{"compound": "Yb2PdPtSb2", "space_group": "P-4m2", "system": "1 + 1 superlattice", "method": "PBEsol", "E_f [eV/atom]": -0.94}
{"compound": "monoclinic MoNbAs4", "space_group": "P2/m, no. 10", "system": "1/1 superlattice", "method": "rVV10", "remark": "doubtful: it includes the strain energy of another functional's geometry", "E_f [eV/atom]": -0.25}
{"compound": "orthorhombic RhNiY2", "space_group": "Pmmn, no. 59", "system": "2/2 superlattice", "method": "r2SCAN+rVV10", "E_f [eV/atom]": -0.52}
{"compound": "orthorhombic AlCo2ZrY", "space_group": "Imm2, no. 44", "method": "PET-OMat-S (machine-learned potential)", "E_f [eV/atom]": -0.40}